DFT results

Within rVV10, tetragonal Hf₃Te₂ [I4/mmm] (+1.2% biaxial strain in the (001) plane) is found to have a mean atomic volume of 26.0 Å3/atom.

monoclinic C₄H₈N₂Se₄ [C2/m] was studied in r2SCAN+D3(BJ), where its mean atomic volume equals 15.4 Å3/atom.

MgScSi6 [P4/mmm] was studied in HSE, where its calculated energy band gap equals 0.00 eV.

rhombohedral IrCu₆ [R3̄m] was studied in r²SCAN, where its mean atomic volume equals 12.0 Å3/atom.

cubic ZrCu₄Zn [F4̄3m] was studied in r²SCAN, where its near-Fermi-level density of states (DOS, window half-width ≈ 0.2 eV) equals 0.242 states/eV per atom, its Hill-averaged shear modulus GH equals 65.11 GPa, its VRH-averaged elastic modulus E equals 170.4 GPa, its C11 equals 211.8 GPa, its C12 equals 116.4 GPa and its C44 equals 80.23 GPa.

A free-standing 2D crystal of ZnI₂ was studied in HSE, where its calculated Eg^dir equals 3.367 eV.

VTa2SiC4 [R3m] was studied in GGA-PBEsol, where its formation enthalpy equals -0.27 eV atom⁻¹.

In experiments on unstrained NaCl (halite, Fm-3m), the static permittivity is 5.9 (at 1 MHz). Within GGA-PBEsol, NaCl (+1.5% biaxial strain in the (110) plane) is found to have a static dielectric constant κ of 6.4.